With HISS, we obtain for V_O with added F near the a-HfO2/a-In3GaZn2O8 interface (at a depth of 0.5 Å in amorphous In3GaZn2O8 from interface 2) (remark: one site in one model; shallow levels aren't counted) a q for E_VBM ≤ EF ≤ E_CBM in a-In3GaZn2O8 of 1 e.

Calculations on missing O atom near the interface of amorphous Al2O3 with amorphous In3GaZn2O8 (mixed Al/In coordination (2 Al, 1 In), 2.0 Å inside a-Al2O3 from interface 1) with HISS (remark: one site in one model; shallow levels aren't counted; a nearby site is lower; a lower state of another sort isn't counted; a lower structure may be missing) yield a q for E_VBM ≤ EF ≤ E_CBM in a-In3GaZn2O8 of 2 e.